First-principles data

half-Heusler VRuSb (space group F-43m), (110) surface, 10.6 Å film; r²SCAN+rVV10; IP 4.5 eV
ordered SrSe0.8Te0.2 (space group I4/m, No. 87), (100) surface, 9.9 Å slab; PBEsol+D3(BJ); IP 4.2 eV
MgB2C2 (space group Pnnm, No. 58), (001) surface, 8.3 Å slab; GGA-PBEsol; IP 5.1 eV
LiSrBi (space group Pnma, No. 62), (100) surface, 16.2 Å slab; HSE; IP 4.0 eV
BiInS3 (space group Pnma, No. 62), (001) surface, 6.5 Å slab; SG4; IP 5.8 eV
sodium metagallate, (010) slab, about 7 Å thick, with potassium in place of the outermost sodium; GGA-PBEsol; IP 4.9 eV
RbBa2TaO5 (space group Immm, No. 71), (010) surface, 12.9 Å slab; DFT-LDA; IP 4.6 eV
NaLiZnO2 (space group C2/m), (100) surface, 21.1 Å film; r²SCAN+D3(BJ); IP 4.1 eV
ordered Hg0.75Zn0.25Te (space group I-42m, No. 121), (100) surface, 6.4 Å slab; r²SCAN+D3(BJ)-ATM (remark: doubtful: the cells may differ in a second way, such as a distortion that only some of them made, so their differences needn't come from the stated change); IP 5.6 eV
thallous fluoride, (010) slab, about 9 Å thick, with cesium in place of the outermost thallium; HSEsol; IP 4.9 eV
InSbSe3 (space group Pnma, No. 62), (100) surface, 5.0 Å slab; PBEsol+D3(BJ); IP 5.3 eV
AgCuF6 (space group R-3), (11-20) surface, 7.9 Å film; HISS; IP 11.1 eV
ReO3-type calcium zirconium hexafluoride, (001) surface, 4.3 Å slab; GGA-PBEsol; IP 8.8 eV
YSeF (space group P63/mmc), (10-10) surface, 10.5 Å film; GGA-PBEsol; IP 6.3 eV
SrThCl6 (space group R-3, No. 148), (10-10) surface, 9.8 Å slab; GGA-PBEsol; IP 6.7 eV
indium(II) telluride (space group R-3m, No. 166), 2D sheet, 2-layer-thick film; HSE06+D3; IP 5.5 eV
ordered GaP0.5As0.5, (010) slab, t_film ≈ 14 Å, surface ∥ parent {11-20}_hex, N replacing the outermost As; HISS; IP 5.0 eV
K2Li2SnTe4 (space group Fmm2, No. 42), (110) surface, 17.3 Å slab; r²SCAN; IP 5.7 eV
InGa2B2Sb5 (space group R3m, No. 160), (11-20) surface, 8.2 Å slab; DFT-LDA; IP 4.7 eV
Ge2PtS2Te2 (space group C2/m, No. 12), 2D sheet, 3-layer-thick film; HSE06+D3; IP 5.9 eV
Bi2OSF2 (space group Pmc21, No. 26), (110) surface, 10.3 Å slab; HISS+SOC; IP 7.6 eV
copper germanium sulphide (space group Cmc21, No. 36), (010) surface, 9.6 Å slab; HISS; IP 6.1 eV
ordered Cd0.5Zn0.5S, (110) slab, t_film ≈ 10 Å, surface ∥ parent {21-30}_hex, Se replacing the outermost S; HSE; IP 6.3 eV
Mg2Cd3S4Te (space group R3m, No. 160), (11-20) surface, 6.3 Å slab; r²SCAN+rVV10; IP 5.9 eV
Mg2AgAlS4 (space group I-42m, No. 121), (100) surface, 5.7 Å slab; GGA-PBEsol; IP 6.1 eV
lanthanum oxide bromide (space group P4/nmm, No. 129), (100) surface, 12.3 Å slab; MS-PBEl; IP 5.6 eV
ordered Mg0.2Cd0.8O (space group I-4, No. 82), (100) surface, 3.9 Å slab; HSE03; IP 6.4 eV
BaReF6 (space group R-3m, No. 166), (11-20) surface, 3.7 Å slab; r²SCAN; IP 5.7 eV
CsBi2F7 (space group Cmmm, No. 65), (100) surface, 3.6 Å slab; r²SCAN+SOC; IP 7.0 eV
HgGaTeI, Zn dopant on a Ga site in a sheet, 1 of 9 replaced; r²SCAN+rVV10 (remark: doubtful); IP 5.4 eV
OsBiSe (space group P21/c, No. 14), (010) surface, 12.8 Å slab; HISS; IP 4.9 eV
GaBNP (space group C2/m, No. 12), 2D sheet, 1 layer thick; rVV10; IP 5.5 eV